First-principles data

Q: What does r2SCAN+rVV10 give for NaCd2GaO4 (I-42m) (remark: doubtful: it relaxed to a cell whose proportions differ from the given one's by over 8%)?
A: The effective mass of electrons is 0.23 m_0.

Task: estimate the DFT-PBEsol result for InAl4PAs4 (Cm) (remark: doubtful).
Answer: effective mass of electrons 0.33 m_0